DFT results

We ran LAK + Boltzmann transport with a constant mean free path on C15 Al2Sc (space group Fd-3m) (r2SCAN structure) (remark: the same calculation in r2SCAN missed its lab check) and found that its normal Hall coefficient at 295 K (low field, negative for n-type conduction) is 3.02 ×10⁻¹⁰ m³/C.
We ran rev-vdW-DF2 on r2SCAN+rVV10 geometries on the reaction Si-H + HCl → Si-Cl + H2 of one molecule with one Si-H bond in hydrogenated amorphous silicon carbide (SiC:H) with 42% H (modelled as Si40C44H60) (mean over 3 typical bonds) (remark: the same calculation in r2SCAN+rVV10 missed its lab check on reaction energies; the glass is a bond-switching model) and found that its ΔE_rxn (vs. free molecule + empty glass, by-product removed to the gas phase, negative = favourable) is -0.31 eV.
We ran transition-state theory on ωB97M-V//r2SCAN+rVV10 on the reaction Ge2H6 → Ge2H5* + H* (with the H going to the surface's O, opening one of the surface's Si-O bonds) on amorphous SiO2 after drying, with exposed, strained Si and a free OH coverage of 1.4 per nm² (at a gas pressure of 10 Pa, in a 1.45 nm² simulation cell) (remark: r2SCAN+rVV10 missed its lab check on sticking probabilities; one patch of a glass that a learned potential made; the slab has a lower form) and found that its E_a(from adsorbed state, 250 °C) in the Arrhenius rate law is 1.58 eV, its log10 of the rate constant from the adsorbed state in s⁻¹ at 250 °C is -2.4, its log10 of the reverse rate constant in s⁻¹ at 250 °C is -7.9 and its log10 of the reactive sticking probability at 250 °C is -13.7.
When B2 TiRh (space group Pm-3m) (r2SCAN-relaxed structure) is calculated with r2SCAN + spin-orbit coupling + Boltzmann transport with a constant relaxation time (remark: the same calculation in r2SCAN missed its lab check on Hall coefficients for a constant mean free path; the lattice has imaginary phonons at 295 K in one or more functionals), the normal Hall coefficient at 295 K (low field, negative for n-type conduction) is -0.670 ×10⁻¹⁰ m³/C.